According to LDA, Ti2Zr2Te3Se4S in Pm (remark: doubtful: it includes the strain energy of another functional's geometry) has a ZrTiSe2S2–ZrTiTe2Se2 mixing energy (P2/m endmembers as reference) of 8.361 meV/atom.